When TaNb<sub>3</sub>As<sub>4</sub>Se<sub>4</sub> [C2] is calculated with HSE, the formation energy is -0.71 eV/atom.
When Mn<sub>6</sub>Fe<sub>3</sub>Co<sub>2</sub>Ge [Cmmm] is calculated with optPBE-vdW (remark: doubtful: it includes the strain energy of another functional's geometry), the formation energy is 0.04 eV/atom.